Simulation summary

- PuS4Tl2U in P2/m: r²SCAN+rVV10 per-atom electron population of the occupied Tl(6s) states 1.9, barycentre of the filled part of the Tl 6s band referenced to the Fermi energy -5.76 eV, per-atom electron population of the occupied Tl(6p) states 0.9, per-atom electron population of the occupied U(6d) states 2.1, per-atom electron population of the occupied U(5f) states 3.1, barycentre of the filled part of the U 5f band referenced to the Fermi energy -0.82 eV
- Al2Fe2HfRh2Ti in P-4m2: r2SCAN meta-GGA per-atom electron population of the occupied Hf(5d) states 3.1, barycentre of the filled part of the Hf 5d band referenced to the valence band edge E_v -3.10 eV, per-atom electron population of the occupied Ti(3d) states 2.8, barycentre of the filled part of the Ti 3d band referenced to the valence band edge E_v -2.44 eV, per-atom electron population of the occupied Fe(3d) states 7.0, barycentre of the filled part of the Fe 3d band referenced to the valence band edge E_v -1.43 eV
- As4Sc5Te in Immm: r2SCAN meta-GGA per-atom electron population of the occupied Sc(3d) states 1.8, per-atom electron population of the occupied As(4s) states 1.6, barycentre of the filled part of the As 4s band referenced to the Fermi energy -11.17 eV, per-atom electron population of the occupied As(4p) states 4.1, barycentre of the filled part of the As 4p band referenced to the Fermi energy -3.09 eV, per-atom electron population of the occupied Te(5s) states 1.7
- Al3Pt5 in Pbam: r2SCAN meta-GGA per-atom electron population of the occupied Pt(5d) states 9.0, barycentre of the filled part of the Pt 5d band referenced to the Fermi energy -4.15 eV, per-atom electron population of the occupied Al(3p) states 2.2, barycentre of the filled part of the Al 3p band referenced to the Fermi energy -5.28 eV